We ran B3LYP-D3(BJ) saddle energies with OrbMol vibrations in transition-state theory on GeHMe2(NEt2), 120 °C and found that its log (base 10) of the selectivity factor for oxide is 12.8. We ran B3LYP-D3(BJ) saddle energies with OrbMol vibrations in transition-state theory on SnEt3(NEt2), 300 °C and found that its log (base 10) of the selectivity factor for oxide is 7.90.